Simulation summary

Cu2Zn8S9 (space group P3m1) was studied in DFT (r2SCAN), where its volume per atom equals 19.0 Å³ per atom.